Calculations on a (110) slab of RbSiH$_3$ (space group P2$_1$/m) (14.0 Å thin film) with PBEsol+D3(BJ) yield an electron affinity χ of 1.91 eV.
Calculations on a (110) slab of GeSi$_2$ (space group I4$_1$/amd) (film thickness: 9.6 Å, termination: H) with optPBE-vdW yield a valence band maximum below the vacuum level of 5.16 eV.
Calculations on the (100) surface of Sr2PtZn (space group P21/m) (5.8 Å film) with GGA-PBEsol yield a density of states within about 0.2 eV of the Fermi energy of 0.533 states/eV per atom.
Calculations on a $\mathrm{P_{O}}$ center (site 2 of 3) in Sr$_2$Sn$_3$O$_8$ (space group C2/m) (1 of 16 replaced) with WC yield a M$_{tot}$ per cell of 1 μ_B and a maximum site-projected spin moment of 0.685 μ_B.
Calculations on Ca$_6$Pd$_5$Ag (space group Cmmm) with GGA-PBEsol yield a density of states within about 0.4 eV of the Fermi energy of 0.346 states/eV per atom.
With HSE06 hybrid DFT, we obtain for ordered Cd$_{0.2}$Zn$_{0.8}$Te (space group I-4) a formation enthalpy of -0.61 eV/atom.
Calculations on Li$_2$MgIn (space group Fm-3m) with r2SCAN meta-GGA yield a density of states within about 0.2 eV of the Fermi energy of 0.283 states/eV per atom and a mean magnitude of the group velocity on the Fermi surface of 10.58 10⁵ m/s.
With r2SCAN meta-GGA, we obtain for a neutral O interstitial in TaPO5 (space group P4/nmm) (28-atom cell) a maximum displacement of a host atom from its unrelaxed position of 0.702 Å.
With r2SCAN meta-GGA, we obtain for a (010) slab of Ba$_2$Cu$_2$BiS$_5$ (space group C2/m) (4.0 Å thin film) a γ$_{surf}$ of 0.42 J/m2.
Calculations on a (100) slab of ZrMnPt$_2$ (space group I4/mmm) (6.0 Å thin film) with DFT-LDA yield a net magnetization of 1.02 Bohr magnetons per atom.
Calculations on a $\mathrm{V_{In}}^{0}$ center (site 4 of 5) in In$_5$Ga$_3$Se$_5$S$_3$ (space group P3m1) (supercell size: 48 atoms) with r2SCAN+D3(BJ) (remark: doubtful: the moment doesn't fit the electron count, so bands are partly filled on this k-mesh) yield a calculated largest E$_g$ near the Fermi energy of 0.350 eV and a calculated HOMO-LUMO energy gap ΔE$_{HL}$ of 0.000 eV.
With MGGAC, we obtain for a $\mathrm{V_{Sc}}^{0}$ center in Sc$_2$HfN$_2$ (space group R-3m) (supercell size: 35 atoms) a density of states within about 0.4 eV of the Fermi energy of 0.457 states/eV per atom.
Calculations on a $\mathrm{Pb_{In}}$ center (site 5 of 6) in Au$_5$In$_6$Sb$_4$ (space group P1) (1 of 12 replaced) with GGA-PBEsol yield a density of states within about 0.4 eV of the Fermi energy of 0.379 states/eV per atom.
Calculations on a $\mathrm{V_{O}}^{0}$ center in HfGeO$_4$ (space group C2/c) (supercell size: 24 atoms) with r2SCAN meta-GGA yield a calculated largest E$_g$ near the Fermi energy of 3.295 eV and a calculated HOMO-LUMO energy gap ΔE$_{HL}$ of 3.295 eV.
With r2SCAN+SOC, we obtain for Nb5Se4 (space group I4/m) (remark: doubtful: it includes the strain energy of another functional's geometry) a formation enthalpy of -0.80 eV/atom.
Calculations on a $\mathrm{C_{i}}^{0}$ center in V$_2$MoFe (space group P4/mmm) (32-atom supercell, elemental reference states) with r2SCAN meta-GGA yield an energy of formation of -0.68 eV.
Calculations on a (110) slab of Hf$_4$CN (space group I4$_1$md) (5.3 Å thin film) with r2SCAN meta-GGA yield a calculated band-gap energy of 0.00 eV.
With revTPSS, we obtain for a neutral Te vacancy (site 5 of 6) in WMo3S2Te6 (space group Cm) (24-atom cell) (remark: doubtful) a M$_{tot}$ per cell of 0.220 μ_B and a maximum site-projected spin moment of 0.082 μ_B.
With HSE06 hybrid DFT, we obtain for a neutral O interstitial in SnSi7C2Ge6 (space group Imm2) (32-atom cell, from the pure elements) (remark: doubtful: it includes the strain energy of another functional's geometry) an energy of formation of -3.31 eV.
Calculations on a $\mathrm{V_{Ir}}^{0}$ center (5-fold site) in NpIr$_2$Si$_2$ (space group P4/nmm) (supercell size: 40 atoms) with DFT-LDA (remark: not the ground state) yield a density of states within about 0.4 eV of the Fermi energy of 1.752 states/eV per atom, a spin polarisation of the electronic states near the Fermi level of 68.42 %, a M$_{tot}$ per cell of 27.73 μ_B and a maximum site-projected spin moment of 3.323 μ_B.
With SCAN+rVV10, we obtain for a $\mathrm{Sc_{i}}^{0}$ center in Sc$_3$Se (space group Pnma) (supercell size: 32 atoms) a density of states within about 0.4 eV of the Fermi energy of 0.911 states/eV per atom.
Calculations on a $\mathrm{V_{Mo}}^{0}$ center in ordered W$_{0.625}$Mo$_{0.375}$ (space group R32) (supercell size: 32 atoms) with r2SCAN+SOC yield a density of states within about 0.4 eV of the Fermi energy of 0.506 states/eV per atom.
Calculations on a $\mathrm{V_{Ta}}^{0}$ center (next to 4 Mo, 4 Ta and 6 W) in ordered TaW$_{1.5}$Mo$_{1.5}$ (space group Pmm2) (32-atom supercell, elemental reference states) with HSE06 hybrid DFT (remark: doubtful: it includes the strain energy of another functional's geometry) yield an energy of formation of 5.07 eV.
With r2SCAN meta-GGA, we obtain for a (100) slab of CsCo$_2$S$_2$ (space group I4/mmm) (3.7 Å thin film) (remark: doubtful) an E$_{vac}$ − E$_F$ of 3.83 eV.
With PBEsol+D3(BJ), we obtain for a (11-20) slab of CsPbTlBr$_6$ (space group P312) (15.1 Å thin film) an electron affinity χ of 5.14 eV.
Calculations on the (100) surface of BaVAs2O8 (space group C2/m) (8.2 Å film) with vdW-DF2 yield an electron affinity χ of 6.53 eV.
With HSE06 hybrid DFT, we obtain for a $\mathrm{Zn_{Zr}}^{0}$ center (13-fold site) in Zr$_6$FeZn (space group C2/m) (32-atom supercell, elemental reference states) (remark: doubtful: it includes the strain energy of another functional's geometry) an energy of formation of -0.57 eV.
Calculations on a $\mathrm{Cd_{Al}}$ center (site 1 of 3) in Ca$_2$Pt$_3$CuAl$_4$ (space group C222) (1 of 12 replaced) with r2SCAN+rVV10 yield a substitution energy of 1.18 eV.
Calculations on ScRu$_2$CoGa$_4$ (space group R-3m) with HSE06 hybrid DFT yield a density of states within about 0.4 eV of the Fermi energy of 0.256 states/eV per atom.
Calculations on Ag2Pd3 (space group Fmmm) with r2SCAN meta-GGA yield a volume of 15.8 A^3/atom.
With HSE06 hybrid DFT, we obtain for Hg substituting for Li in MgLi3 (space group Pm-3m) (1 in 24) (remark: doubtful) a substitution energy of -1.01 eV.
Calculations on Lu$_2$Hf$_4$C$_3$N$_3$ (space group P2/m) with GGA-PBEsol yield a formation enthalpy of -1.48 eV/atom.